Crystal  Space group  Method  Small-sphere absorption in water over the 400–700 nm range [μm²/μm³]  Small-sphere absorption in water over the 700–1350 nm range [μm²/μm³]
LiCa$_2$Si$_3$  Pnnm  DFT-r2SCAN  11  6.6
Au$_5$In$_2$  C2/m  DFT-r2SCAN  15  2.4
Zr$_3$C$_2$Bi  P6$_3$/mmc  DFT-r2SCAN  18  5.3
La$_8$Sb$_4$AsSe$_3$  R$\bar{3}$m  r2SCAN+rVV10  11  11
Sr2CaAu4Zn3  P-4m2  DFT-r2SCAN  26  4.5
In$_4$Sn$_3$Bi$_2$  C2/m  r2SCAN+rVV10  7.4  1.8
Sr2AgIn2  C2/m  DFT-r2SCAN  27  7.0
BaRhZn$_2$  R$\bar{3}$m  DFT-r2SCAN  22  5.5
Cu$_3$Ag  C2/m  DFT-r2SCAN  31  0.93
Mg$_4$AuSn$_2$  Cmmm  DFT-r2SCAN  11  5.4
P  Imma  DFT-r2SCAN  6.2  1.8
YAuAl$_3$  Pnma  DFT-r2SCAN  11  4.4